Computed values

1. Nb4C2PS (P-6m2), N substituting for C, under +2.4% of biaxial strain in the (0001) plane, 1 in 8: PBE density of states within about 0.4 eV of the Fermi energy 0.419 states/eV per atom